Computed values

HSE run on rutile O₂Sn, magnesium atom occupying a tin lattice site, charge +1, spin 3/2, about Cs symmetry, nucleus: O with 2 Sn at 2.16 to 2.18 Å and 1 Mg at 2.22 Å, with the most spin, mean of 3 alike (remark: a lower, rearranged state exists; the ground state is unsure) finished: net p-electron spin within the atom's projector augmented-wave sphere = 0.729 electrons
r²SCAN+rVV10 run on Si(100)-(2×1), with one H on each dimer atom, reaction Si-H* + Si(OEt)4 → Si-Si(OEt)3* + EtOH (ligand exchange on a hydrogen-ended surface), 1.18 nm² cell (remark: crowded by its periodic images; the saddle covers only part of the step) finished: d(H–O) at the TS (bond formed) = 1.00 Å, transition-state interatomic distance of the Si–Si bond made in the reaction = 2.99 Å, TS bond length of the Si–H bond that is cleaved = 2.21 Å, TS bond length of the Si–O bond that is cleaved = 1.79 Å, lower limit of the transition-state imaginary frequency = 68 cm-1
LC-ωPBE-D3(BJ)/SMD//B3LYP-D4 run on aqueous cleavage of the Si-O bond of C6H18O3Si3 (SMILES C[Si]1(C)O[Si](C)(C)[O:2][Si:1](C)(C)O1, between its mapped atoms) by acid hydrolysis with H3O⁺, associative attack at 1 molar etchant, with 3 more water molecules included explicitly (remark: this method missed its lab check; probably too high, as the hydronium must stay beside the bond) finished: activation free energy at 25 °C (largest rise from the reactants or any earlier minimum) = 93.2 kJ mol⁻¹, common logarithm of the transition-state theory (TST) rate per bond per second in 1 molar etchant at 25 °C = -3.5
ωB97M-V//ωB97X-D3(BJ) run on gaseous RuCpH(CO), name: carbonyl(cyclopentadienyl)hydridoruthenium finished: E(cation, optimized) − E(cation, neutral geometry) = -0.46 eV, anion relaxation energy (E_relaxed − E_neutral geometry) = -0.30 eV
PBEsol on r²SCAN geometries run on extra Ir atom in FSG dielectric (SiOF) (7% F), charge state +1, E_F at midgap, averaged over the lowest-energy site of each cell (remark: not checked against measurements; the glass is a bond-switching model; this method may prefer other sites) finished: insertion energy relative to bulk Ir = 6.36 eV, E_sol vs. isolated Ir atom = -2.02 eV
transition-state theory on r²SCAN+rVV10 run on BPSG with an atomic ratio B:P:Si = 3:2:14 (modeled as Si₂₈B₆P₄O₇₅), reaction Si-O + H2 → Si-H + H-O of one molecule with one Si-O bond, scission of a representative 1.62 Å bond, with 4 O around the attacked silicon and 2 Si subtending 143° at the leaving oxygen (remark: not checked against measurements; the glass is a bond-switching model; a higher saddle may lie on the way; no tunnelling or back reaction) finished: log10(A/s⁻¹) at 900 °C (ZPE term included in A) = 11.3
r²SCAN+rVV10 with PBEsol's Born charges and ε∞ run on perovskite SrTiO3 with 3 Sn for Ti in 8 formula units, one quasi-random cell, stress-free, space group P1, pseudocubic axes a ≤ b ≤ c, single domain at 0 K and fixed strain (remark: this method missed its lab check; a very soft mode makes the permittivity uncertain along one axis; functionals disagree over twofold along one direction; functionals disagree on how polar it is; the cell is polar, so this may be a frozen ferroelectric's response; omits the quantum motion that keeps real SrTiO3 non-polar) finished: smallest principal value of the zero-frequency dielectric tensor = 43.5, intermediate principal value of the static permittivity tensor = 99.7, maximum static dielectric eigenvalue ε_max = 135
GGA-PBEsol run on V adatom on the C40 VSi₂(101̄2) slab terminated by a layer of Si atoms, ideal surface with the energetically preferred termination (remark: not checked against measurements; uses lower magnetic states in which it wasn't relaxed; this ideal face wouldn't be stable in equilibrium) finished: E_f^eff at 300 °C (relative to stoichiometric bulk) = 1.33 eV
HSE run on interstitial H near the interface of Al2O3 on GaN(0001), 4.6 Å into the amorphous Al2O3 from interface 2, the N face, (000-1), of GaN against Al2O3, bonded to 1 O at charge +1, bonded to 1 Al at charge -1 (remark: one site in one model; a metastable level; this method missed its lab check) finished: thermodynamic charge-state transition energy (0/-1) from the valence band top of GaN = 1.13 eV, E_CBM(GaN) − ε(0/-1) = 2.08 eV, 0/-1 trap level above the valence band edge of amorphous Al₂O₃ = 2.09 eV, CTL (0/-1) depth below the a-Al₂O₃ CBM = 3.35 eV
r²SCAN + T-matrix and Boltzmann transport run on beta-Ga₂O₃ (#12), lithium atom occupying a gallium lattice site, tetrahedral Ga site, -2 charge state, free-carrier scattering neglected, directionally averaged (remark: this method missed its lab check on dopants that give free carriers; the defect's scattering is probably a little low; the change in the bonds probably reaches beyond the atoms calculated) finished: lattice thermal conductivity at room temperature for a defect concentration of 1 × 10¹⁷ cm⁻³ = 18.7 W/(m K), κ_L at room temperature with 1 × 10¹⁸ defects/cm³ = 18.7 W/(m K), 300 K lattice thermal conductivity at a defect density of 1E19 cm-3 = 18.4 W/(m K), lattice contribution to the thermal conductivity at room temperature with 1 × 10²⁰ defects per cm³ = 16.5 W/(m K), κ_lat(300 K) at a defect concentration of 1×10²¹ cm⁻³ = 10.2 W/(m K)
transition-state theory on optB88-vdW//r²SCAN+rVV10 run on amorphous SiO2 with 4.1 OH per nm², reaction O-H* + Ru(EtCp)(dmpd) → O-Ru(EtCp)* + Hdmpd (Ru(EtCp)(dmpd) = (2,4-dimethylpentadienyl)(ethylcyclopentadienyl)ruthenium), 1.45 nm² cell, gas at 10 Pa (remark: r2SCAN+rVV10 missed its lab check on sticking probabilities; an approximate top, which may be no true saddle; one patch of a glass that a learned potential made; the slab has a lower form) finished: k_B T² d ln k/dT for the reaction from the adsorbed state at 250 °C = 0.48 eV, log10 of the rate constant from the adsorbed state in s⁻¹ at 250 °C = 8.0, log10 of the reverse rate constant in s⁻¹ at 250 °C = 9.4, log10 of forward reaction events per site per second at 250 °C, disregarding the reverse reaction = 4.1
HISS run on fluorine interstitial (F_i) in a-In-Ga-Zn-O with In:Ga:Zn = 2:3:1, site where it relaxes to a fluoride ion in the -1 charge state, F coordinated to Ga (1.88 Å) and Zn (1.97 Å), Fermi level at the CBM, relative to ½F₂ (remark: a learned potential made the glass; not checked against measurements; one site in one model; includes a lasting rearrangement of the glass) finished: E_form, charge state -1 = -3.08 eV
r²SCAN+rVV10 run on Ga:Hf₀.₅Zr₀.₅O₂ in the antipolar Pbca phase, 6.25 cation% Ga, with compensating V_O on 1.56% of O sites, in-plane lattice fixed to the polar phase's (001) plane at +1% biaxial strain, most stable orientation of this phase, one Hf₁₅Zr₁₅Ga₂O₆₃ special quasirandom structure (remark: not checked against measurements) finished: pseudocubic short-axis length = 4.965 Å, intermediate pseudo-cubic cell parameter = 5.077 Å, longest pseudocubic axis = 5.296 Å
r²SCAN+rVV10 run on rs-Al₀.₆₇Sc₀.₃₃N with 6.25% Si and 2.08% charge-compensating vacancies on the cation sites, unstressed, disorder represented by a single Al₂₈Sc₁₆Si₃N₄₈ quasirandom cell (remark: not checked against measurements) finished: lattice parameter a = 4.205 Å
harmonic transition-state theory on r²SCAN+rVV10//rev-vdW-DF2 run on reaction Sc(acac)2* → Sc(acac)* + acac* on Al/Sc-terminated Al3Sc(111), acac: acetylacetonate (remark: the same calculation in rev-vdW-DF2 missed its lab check on barriers; an earlier saddle may be higher) finished: log10(k_1/s⁻¹), forward step, T = 200 °C = 4.8, log10(k_1/s⁻¹), forward step, T = 300 °C = 6.4, log10(k_1/s⁻¹), forward step, T = 400 °C = 7.5, log10(k_rev/s⁻¹) at 300 °C, per site at unit coverages = 11.1
r²SCAN-D4/SMD//B3LYP-D4 run on NH₃-aided aqueous reaction of water with the MoO₃ model cluster MoO₂(OH)-OMoO₂OH that breaks the Mo–O bond, 3 more waters included explicitly, 1 mol dm⁻³ etchant, proceeds by hydrolysis (remark: this method missed its lab check; includes the metal's uptake of water; the metal may hold too few waters; forms with a further bridge, which can be much lower, were left out) finished: ΔG(separated reactants → reactant complex) at 25 °C = -83.5 kJ mol⁻¹, Gibbs energy of the transition state relative to the separated reactants (Mo-O breaks and H transfer, 25 °C) = -50.6 kJ/mol, free energy of the product complex with respect to the isolated reactants at 25 °C = -59.1 kJ mol⁻¹
HSE06 on r²SCAN geometries run on amorphous InGaZnO₄ cooled from the melt at 3 K/ps, Ga atom (bonded to 4 O at 1.84 to 1.90 Å), non-defective cell, melt-quench realization 5 (remark: such values missed their lab check; a learned potential made the glass) finished: NQCC C_Q for Ga-71 = 18.4 MHz
rev-vdW-DF2 run on Al in place of one Si atom 0.6 Å below the Co/Si-terminated CoSi(100) surface (remark: this method missed its lab check on pure metals; the clean slab may be magnetic) finished: substitutional energy of Al at the Si site (μ_Al and μ_Si from the pure solids) = 0.06 eV
r²SCAN ΔSCF on r²SCAN+rVV10 geometries run on clean α-Al₂O₃(0001), surface O atom (bonded to 5 Al; 2.2 Å below the adsorbate-free surface's top heavy atom) beside reacted ZnMe2 (split into CH3Zn (on O) and CH3 (on Al)), surface coverage 0.73 nm⁻² (remark: its lab check passed, but had no case like this; other products may be lower) finished: BE(O 1s) relative to E_vac of the surface prior to adsorption (single-line experimental calibration) = 535.66 eV, O 1s relative binding energy (substrate line set to zero) = 0.33 eV, ΔBE_initial(O 1s) vs. substrate peak = 0.38 eV, final-state (screening) contribution to the O 1s binding energy shift from the substrate line = -0.05 eV
transition-state theory on optB88-vdW//r²SCAN+rVV10 run on bare W(110), tris(dimethylamino)silane adsorbed on a full inhibitor layer of butanethiol (bound by BuSH → C4H9* + S* + ½ H2; 2.7 per nm²), 1.48 nm² cell (remark: not checked against measurements; with estimated vibrations) finished: Arrhenius desorption activation energy of the intact molecule at 250 °C = 0.98 eV, log10 of the rate constant for non-dissociative desorption in s⁻¹ at 150 °C = 6.6, log10 of the rate constant for non-dissociative desorption in s⁻¹ at 250 °C = 8.9, log10 of the rate constant for non-dissociative desorption in s⁻¹ at 350 °C = 10.4
CCSD(T)//PBE0-D3(BJ) run on gas-phase reaction Ti(nBu)Cl3 → TiCl3 + nBu finished: enthalpy of bond dissociation at 298 K = 224.3 kJ mol⁻¹
HSE06+rVV10 on r²SCAN+rVV10 geometries run on one Au atom on unsupported 1T-PtSe₂ monolayer with one missing Pt atom (remark: the same calculation in r2SCAN+rVV10 missed its lab check; a much deeper state that heals the lattice may be missing; a lower state that displaces an atom of the sheet isn't counted) finished: adsorption energy at the most stable site, relative to the isolated atom (positive = bound) = 3.06 eV, energy relative to an adatom on the pristine sheet at its deepest site = -1.71 eV
optB88-vdW//r²SCAN+rVV10 run on TiN (100), bare, reaction W(CO)6 → W(CO)5* + CO*, 1.16 nm² of surface per supercell (remark: not checked against measurements) finished: ΔE, separated reactants → adsorbed products = -1.41 eV
B3LYP-D4/C-PCM run on second transition state (TS2) on the pathway in which OH⁻ attacks Ge(GeH₃)₂(OH)-SiH₃ (a cluster representing SiGe) in water and breaks its Ge–Si bond, 3 further explicit waters, etchant at 1 mol/L, associative path; at this point: Ge-Si breaks finished: Ge–Si distance to the leaving group = 3.540 Å, magnitude of the imaginary wavenumber = 48 cm-1
r²SCAN ΔSCF on HSE06 geometries run on amorphous HfO₂/amorphous InGa₃Zn₂O₈ heterostructure, Ga atom (bonded to 6 O at 1.89 to 2.30 Å; 2.2 Å into the amorphous InGa3Zn2O8 from the interface) in a stack (remark: atoms' shifts narrowly missed their lab check; one small model of the interface) finished: Ga 2p BE shift (reference: mean peak position inside the amorphous InGa₃Zn₂O₈ film) = -0.26 eV
r²SCAN ΔSCF on HSE06 geometries run on HfO₂/SiO₂/(110) Si heterostructure, O atom (bonded to 2 Si at 1.64 Å with an angle of 129°; 3.0 Å from the defect's centre; 1.5 Å into the amorphous SiO2 from the Si/SiO2 interface at the channel's upper face) at a Si dangling bond (backed by three Si, a centre of the Pb family) (charge 0; spin moment 1 μB; 0.9 Å into the Si from the Si/SiO2 interface at the channel's upper face) in a stack (remark: atoms' shifts narrowly missed their lab check; one small model of the interface; the mean of any spin-split line) finished: change in the same atom's O 1s binding energy on introducing the defect = 0.08 eV
LAK on r²SCAN geometries run on amorphous multicomponent oxide with In, Ga and Zn cations in a mole ratio of 10:1:1, In atom (bonded to 5 O at 2.06 to 2.41 Å), non-defective cell, melt-quench realization 2 (remark: such values missed their lab check, which had only other elements; a learned potential made the glass) finished: ¹¹⁵In C_Q = 170 MHz
r²SCAN run on amorphous In-Ga-Zn oxide (In:Ga:Zn = 5:1:6), O atom (bonded to 4 Zn; 3.46 Å from the defect) at an O vacancy (charge +2; the missing O was bonded to 2 In and 1 Zn; nearest metals Zn at 2.1 Å, In at 2.4 Å, In at 2.4 Å, Zn at 3.0 Å and In at 3.3 Å) (remark: not checked against measurements; a learned potential made the glass; includes a lasting rearrangement of the glass; without the cell's charged background, about 0.2 eV higher per unit of positive charge; with the core hole its sign may differ) finished: initial-state oxygen 1s core-electron binding energy minus its mean value in the film without defects = -0.17 eV, initial-state O 1s core-level binding energy shift relative to the same atom in the defect-free structure = -0.04 eV
r²SCAN run on amorphous multicomponent oxide with In, Ga and Zn cations in a mole ratio of 1:3:2, Ga atom (bonded to 4 O; 3.70 Å from the defect) at an O vacancy holding one H (charge +1; as H on metal; the missing O was bonded to 2 In, 1 Ga and 1 Zn; nearest metals Ga at 1.7 Å, In at 2.1 Å, In at 2.6 Å, Zn at 2.6 Å and Ga at 3.7 Å) (remark: not checked against measurements; a learned potential made the glass; without the cell's charged background, about 0.2 eV higher per unit of positive charge; with the core hole its sign may differ) finished: initial-state gallium 1s core-electron binding energy minus its mean value in the film without defects = 0.44 eV, initial-state Ga 1s core-level binding energy shift relative to the same atom in the defect-free structure = 0.10 eV
a mean-field microkinetic model on optB88-vdW//rev-vdW-DF2 (worse than guessing on published processes) run on Ru deposition on an Ru(0001) substrate by thermal ALD with sequential exposures to RuF₅ and then HCHO, doses: 10 Pa for 2 s then 100 Pa for 10 s, with 5 s purges (remark: this model missed its lab check; near this end, growth may be false, as it's under a layer whose volatility is assumed) finished: lower limit of the ALD temperature window (scanned from 50 to 400 °C) = 125 °C
r²SCAN run on wurtzite GaN with Li on 4.17% of the cation sites and Nb on 4.17% of the cation sites, stress-free, one quasi-random Ga44Li2Nb2N48 cell (remark: the same calculation in r2SCAN+rVV10 missed its lab check) finished: ε_∞ perpendicular to c = 5.56, ion-clamped dielectric constant parallel to c = 5.77
r²SCAN+rVV10//rev-vdW-DF2 run on BHCl adsorbed on Rh(211) (remark: the same calculation in rev-vdW-DF2 missed its lab check; some starts fell apart, so it may be short-lived; the slab's lower magnetic state isn't used) finished: formation energy relative to BH₃(g), HCl(g) and H₂(g) = -3.62 eV